DFT results

formula & system & functional & remark & result \\
\hline
SrO in the rock-salt structure with Mg occupying 1 of the 16 Sr sites in the cell & zero applied stress & PBEsol & not checked against measurements & mixing energy relative to 0.937 rock-salt SrO + 0.063 rock-salt MgO 86.8 meV per formula unit \\
extra O atom at an interstitial site near the amorphous HfO2/amorphous InGaZnO4 interface & interface 2, 6.9 Å into a-InGaZnO4, bonds to 1 In + 1 O + 1 Zn (q = 0) and to 1 Ga + 3 Zn (q = -2) & HSE06 & one site in one model; the defect moves or rebonds away from this site; its depth differs with its charge & total spin moment in charge state -2 0.00 Bohr magnetons; minimum bond length at the O atom (O–Ga bond), charge state -2 1.926 Å; atomic charge of O in the intrinsic atomic orbital basis, charge state -2 -1.12 e \\